DFT results

Q: What does r2SCAN on HSE06 geometries give for a S_As-Hᵢ pair in zinc blende gallium arsenide (F4̄3m) (charge +1, spin 1/2, about C3v symmetry, nucleus: As with 4 Ga at 2.42 to 2.46 Å, 3.64 Å from the atom with the most spin, mean of 3 alike) (remark: this charge is never the stable one; the isotropic part lacks core polarization; in a test radical the isotropic part was over 25% off the all-electron value)?
A: The ⁷⁵As isotropic hyperfine coupling constant a_iso is 11.7 MHz and the ⁷⁵As dipolar hyperfine coupling A_dip (A∥ = A_iso + 2A_dip) is 0.78 MHz.

Task: estimate the DD-RSH-CAM result for Si_S in ordered ZnSe₀.₂₅S₀.₇₅ (P4̄3m) (ordered alloy).
Answer: zero-phonon energy for hole capture at a centre of charge -1 2.22 eV, reorganization energy for hole capture by the q = -1 defect 0.50 eV, mean phonon energy ħω for hole capture at q = -1 23 meV, lower bound on the electron–phonon coupling strength (Huang–Rhys S) for hole capture at defect charge -1 21.3, classical activation barrier to radiationless hole capture at a centre of charge -1 1.51 eV and PL band maximum ħω_max for radiative capture of a VBM hole in charge state -1 1.73 eV

Task: estimate the ωB97M-V/SMD//B3LYP-D4 with no outer waters and a literature proton hydration energy result for the aqueous equilibrium [Au(C2H8NO)(OH)(H2O)2]³⁺ ⇌ [Au(C2H6NO)(H2O)2]²⁺ + H2O + H⁺ (ligand, in any protonation state: ethanolamine) (remark: this method missed its lab check; the method's mean absolute error on like measurements is 4.1 log units; a structure keeps a stray imaginary mode).
Answer: pKa value at 25 °C -15.0 and standard reaction Gibbs energy at 25 °C -85.5 kJ mol⁻¹

Q: What does PBEsol on HSE06 geometries give for a F_O-Y_Hf pair in monoclinic hafnia (charge +1, spin 1/2, on the O site with 3 Hf at a mean 2.08 Å, about C1 symmetry, nucleus: F with 2 Hf at 2.11 to 2.26 Å and 1 Y at 2.23 Å, part of the defect, 2.82 Å from the atom with the most spin)?
A: The Voronoi atomic spin population ρ is 0.002 electrons.